DFT results

When the etch step (*O)SiF3 + CF2(g) → SiF3-CF2-*O (CF2 inserting into the Si-O back bond; once the site has reacted with 2 HF) on amorphous SiO2 slab carrying 4.1 F atoms per nm² of surface (before the step the site Si has bonds of 1.56, 1.57 and 1.57 (to F) and 1.60 Å (to O), of which the 1.60 Å one breaks, 1.45 nm² slab cell) is calculated with r2SCAN+rVV10 (remark: one edge is a state of the slab's back; one patch of a glass that a learned potential made; one site of one small amorphous model; the surface is metastable, as it has a lower form), the calculated energy gap Eg of the thin slab with its surface states prior to the reaction is 6.56 eV and the calculated thin-slab band gap including surface states with the products adsorbed is 6.54 eV.